r2SCAN+rVV10 predicts that antipolar orthorhombic (Pbca) Hf0.75Zr0.25O2 with Y on 12.5% of the cation sites and compensating vacancies on 3.12% of the O sites (stress-free, one quasi-random Hf21Zr7Y4O62 cell) has a shortest lattice parameter of the pseudocubic cell of 5.051 Å, an intermediate edge length of the pseudocubic cell of 5.116 Å and a longest edge of the pseudocubic cell of 5.251 Å.
HSE06-D3(BJ)//r2SCAN+rVV10 predicts that the reaction Sr* + 2 F* + 2 CH3COOH(g) → Sr vacancy + Sr(CH3COO)2(g) + 2 HF(g) at a top Sr atom (originally bonded to 7 F) on SrF2(111) (1.29 nm² cell) (remark: r2SCAN+rVV10 missed its lab check on which materials etch) has an overall reaction energy, normalized per atom removed of 5.87 eV.
DD-PBE0 on HSE06 geometries predicts that the yttrium-yttrium pair (Y<sub>Zr</sub>–Y<sub>Zr</sub>) in zircon (ZrSiO<sub>4</sub>) (charge -1, spin 1/2, about Cs symmetry, nucleus: Si with 4 O at 1.58 to 1.68 Å, 1.68 Å from the atom with the most spin) has a Voronoi atomic spin population ρ of -0.013 electrons.
RPBE//r2SCAN+rVV10 gives the etch step CF3I(g) → CF3 (on 1 O) + I (on 2 Zn) (CF3I breaking its C-I bond) on clean (10-10) face of ZnO in the wurtzite structure (1.34 nm² cell) (remark: not checked against measurements) an energy change on adsorption of the intact reactant (negative if bound) of -0.24 eV and a ΔE<sub>rxn</sub> from isolated reactants to product of -1.82 eV.
r²SCAN gives an interstitial O atom close to the interface of a-Al<sub>2</sub>O<sub>3</sub> with bixbyite-type In<sub>2</sub>O<sub>3</sub>(001) (2.7 Å into the amorphous Al2O3 from interface 2, bonded to 1 Al + 1 In + 1 O at charge +2, bonded to 3 Al at charge -2) (remark: one site in one model; not converged with the cell's size; its depth differs with its charge; the same calculation in HSE06 missed its lab check) an effective U for charge state +1 of -0.12 eV.
HISS predicts that a niobium dopant on a magnesium site in MgO [Fm-3m] (net spin 0 μB at charge +3 and 1 μB at charge +2) (remark: the carrier changes its orbital on the way; such barriers missed their lab check, and real ones can be far lower) has a Marcus activation energy for electron capture by the defect in charge state +3 of 2.16 eV, a classical thermal barrier for hole capture from the 1D configuration-coordinate model, starting charge state +2 of 0.58 eV and a Marcus-theory energy barrier to hole capture, initial charge +2 of 0.53 eV.
DD-PBE0 on HSE06 geometries gives manganese at a substitutional site in cubic diamond (C) (charge 0, spin 1/2, about D2d symmetry, nucleus: C with 4 C at 1.53 to 1.55 Å, 3.92 Å from the atom with the most spin, mean of 8 alike) an isotropic ¹³C hyperfine coupling constant of -1.51 MHz, a dipolar part of the ¹³C hyperfine interaction, (A∥ − A<sub>iso</sub>)/2 of -0.15 MHz and a Voronoi atomic spin population ρ of -0.002 electrons.
rev-vdW-DF2 predicts that the band of the antisymmetric N-H stretch of weakly hydrogen-bonded NH2 bonded to Hf and Si (one mode per cell) at the reacting site before the step N-Hf(NH2)(NMe2)2* + NH3 → N-Hf(NH2)2(NMe2)* + HNMe2 (earlier: Hf(NMe2)4 binds at N-H and loses NMe2 as HNMe2, then NH3 replaces the grafted group's NMe2 with NH2, releasing HNMe2) on β-Si<sub>3</sub>N<sub>4</sub>(0001) covered with NH<sub>2</sub> (6.0 nm⁻²) and NH (6.0 nm⁻²) (1.5 nm² cell) (remark: not checked against measurements) has an I<sub>IR</sub> per cell (E ⊥ surface) of 0.4 km/mol.